With B3LYP-D4/C-PCM with no outer waters, we obtain for aqueous [Ru(NH2OH)(H2O)5]³⁺ (octahedral, doublet, ligand bound by 1 amine N, protonated at O on N; ligand, in any protonation state: hydroxylamine) a bond length from Ru to the ligand's amine N of 2.067 Å, a shortest bond length from Ru to water of 2.028 Å and a longest bond length from Ru to water of 2.126 Å.
With B3LYP-D4/C-PCM with no outer waters, we obtain for aqueous [Ru(NH2OH)(OH)(H2O)4]⁺ (octahedral, singlet, ligand bound by 1 amine N, protonated at O on N; ligand, in any protonation state: hydroxylamine) a bond length from Ru to the ligand's amine N of 2.068 Å, a bond length from Ru to hydroxide of 2.094 Å, a shortest bond length from Ru to water of 2.145 Å and a longest bond length from Ru to water of 2.197 Å.